{"compound": "triclinic KAuS2O8", "space_group": "P-1, no. 2", "method": "DFT-PBEsol", "E_form [eV per atom]": -1.33}
{"compound": "Ir5NiCu4", "space_group": "P3m1", "method": "DFT-PBEsol", "E_form [eV per atom]": 0.12}
{"compound": "orthorhombic ScRu2BP", "space_group": "Cmcm, no. 63", "method": "DFT-HSE06", "E_form [eV per atom]": -0.79}
{"compound": "CsInSnF6", "space_group": "P312", "method": "DFT-HSE06", "E_form [eV per atom]": -2.54}
{"compound": "Cs3Rb2CuSbAs", "space_group": "R3m", "method": "revTPSS", "remark": "doubtful: it includes the strain energy of another functional's geometry", "E_form [eV per atom]": -0.32}
{"compound": "rhombohedral ordered Zn0.4Cd0.6S0.6Se0.4", "space_group": "R3m, no. 160", "method": "DFT-HSE06", "E_form [eV per atom]": -0.77}
{"compound": "trigonal HfTaSTe3", "space_group": "P3m1, no. 156", "method": "RPA@r²SCAN", "E_form [eV per atom]": -0.77}
{"compound": "monoclinic WInOBr4", "space_group": "C2/m, no. 12", "method": "BEEF-vdW", "remark": "doubtful: it includes the strain energy of another functional's geometry", "E_form [eV per atom]": -1.01}
{"compound": "trigonal Na2BePbP2", "space_group": "P3m1, no. 156", "method": "DFT (LDA)", "E_form [eV per atom]": -0.30}
{"compound": "cubic LiIn7", "space_group": "Fm-3m, no. 225", "method": "r²SCAN-L", "remark": "doubtful: it includes the strain energy of another functional's geometry", "E_form [eV per atom]": -0.06}
{"compound": "trigonal In2AlNAs2", "space_group": "P-3m1, no. 164", "method": "PET-OMAD-S (machine-learned potential)", "E_form [eV per atom]": 0.07}
{"compound": "hexagonal Au5In", "space_group": "P-62m, no. 189", "method": "OFR2", "E_form [eV per atom]": -0.10}
{"compound": "LaInOSe2", "space_group": "P4/nmm", "method": "WC", "remark": "doubtful: it includes the strain energy of another functional's geometry", "E_form [eV per atom]": -1.82}
{"compound": "tetragonal Zn2SiO4 (zinc orthosilicate)", "space_group": "I-42d, no. 122", "method": "DFT-HSE06", "E_form [eV per atom]": -2.18, "experimental value": "Zn2SiO4 (willemite, R-3): formation enthalpy -1636.5 kJ/mol (298 K)"}
{"compound": "monoclinic La4Bi3Te", "space_group": "P2/c, no. 13", "method": "r²SCAN+SOC", "remark": "doubtful: it includes the strain energy of another functional's geometry", "E_form [eV per atom]": -1.46}
{"compound": "orthorhombic TiNbSb", "space_group": "Pnma, no. 62", "method": "r²SCAN+rVV10", "remark": "doubtful: it includes the strain energy of another functional's geometry", "E_form [eV per atom]": -0.42}
{"compound": "monoclinic Sn6S2SeTe3", "space_group": "C2/m, no. 12", "method": "DFT-PBEsol", "E_form [eV per atom]": -0.36}
{"compound": "Sr2CrTaO6", "space_group": "P4/mbm", "system": "spins ferromagnetic", "method": "DFT-r2SCAN", "E_form [eV per atom]": -3.14}
{"compound": "Sn2Si4C3Ge3", "space_group": "Pmm2", "method": "AM05", "remark": "doubtful: it includes the strain energy of another functional's geometry", "E_form [eV per atom]": 0.39}
{"compound": "monoclinic Co5Cu", "space_group": "P2/m, no. 10", "method": "PET-OMat-S (machine-learned potential)", "E_form [eV per atom]": 0.08}
{"compound": "tetragonal Cs2TeCl4Br2", "space_group": "I4/mmm, no. 139", "method": "DFT-HSE06", "E_form [eV per atom]": -1.31}
{"compound": "Pd4NiAuIn6", "space_group": "I4/mmm", "method": "MS-PBEl", "remark": "doubtful: it includes the strain energy of another functional's geometry", "E_form [eV per atom]": -0.38}
{"compound": "hexagonal RuS2 (ruthenium disulphide)", "space_group": "P63/mmc, no. 194", "method": "DFT (LDA)", "remark": "doubtful: it includes the strain energy of another functional's geometry", "E_form [eV per atom]": -0.30, "experimental value": "RuS2 (Pa-3): formation enthalpy -196.6 kJ/mol (298 K)"}
{"compound": "rhombohedral CoNi2Ge4", "space_group": "R-3m, no. 166", "method": "DFT-r2SCAN", "E_form [eV per atom]": -0.12}